DFT results

| crystal | space group | functional | result |
|---|---|---|---|
| Mn5SrCl12 | C2/m | r²SCAN+U+rVV10 | mean Bader basin volume (Sr) 17.9 Å³; mean Bader basin volume (Mn) 11.5 Å³; mean Bader basin volume (Cl) 29.7 Å³ |
| BaLa2CoO5 | Immm | r²SCAN+U | mean Bader basin volume (Ba) 24.7 Å³; mean Bader basin volume (La) 18.2 Å³; mean Bader basin volume (Co) 9.2 Å³; mean Bader basin volume (O) 14.0 Å³ |
| AuRuSc2 | Fm-3m | r2SCAN | mean Bader basin volume (Sc) 10.4 Å³; mean Bader basin volume (Ru) 24.4 Å³; mean Bader basin volume (Au) 25.5 Å³ |
| K2PtPaO6 | Fm-3m | r2SCAN | mean Bader basin volume (K) 16.8 Å³; mean Bader basin volume (Pt) 11.7 Å³; mean Bader basin volume (Pa) 15.3 Å³; mean Bader basin volume (O) 13.3 Å³ |
| Zn2Fe3V2 | Cmmm | r2SCAN | mean Bader basin volume (V) 10.3 Å³; mean Bader basin volume (Fe) 13.9 Å³; mean Bader basin volume (Zn) 15.1 Å³ |
| NaOH·4H2O | C2 | r²SCAN+rVV10 | mean Bader basin volume (Na) 9.1 Å³; mean Bader basin volume (O) 19.1 Å³; mean Bader basin volume (H) 1.7 Å³ |
| RhEuF6 | Fm-3m | r2SCAN | mean Bader basin volume (Eu) 16.1 Å³; mean Bader basin volume (Rh) 11.7 Å³; mean Bader basin volume (F) 16.4 Å³ |
| In5MnZr | P4/mmm | r2SCAN | mean Bader basin volume (Zr) 18.0 Å³; mean Bader basin volume (Mn) 14.4 Å³; mean Bader basin volume (In) 24.6 Å³ |
| AlB2-type ScB2 | P6/mmm | r2SCAN | mean Bader basin volume (Sc) 9.3 Å³; mean Bader basin volume (B) 10.4 Å³ |
| PtAgAu4 | Cmc21 | r2SCAN | mean Bader basin volume (Pt) 17.6 Å³; mean Bader basin volume (Ag) 14.9 Å³; mean Bader basin volume (Au) 17.5 Å³ |
| ordered MgI1.5Br0.5 | C2/m | r²SCAN+rVV10 | mean Bader basin volume (Mg) 6.3 Å³; mean Bader basin volume (I) 47.6 Å³; mean Bader basin volume (Br) 40.2 Å³ |
| SrPtSi | P213 | r2SCAN | mean Bader basin volume (Sr) 19.4 Å³; mean Bader basin volume (Pt) 32.6 Å³; mean Bader basin volume (Si) 17.0 Å³ |